Computed values

Q: What does HSE06 hybrid DFT give for Fe_{Ta} in orthorhombic SBT (No. 36)?
A: The nearest-neighbour Fe–O distance, charge state -3 is 2.00 angstrom and the off-center displacement of Fe (charge state -3) is 0.06 angstrom.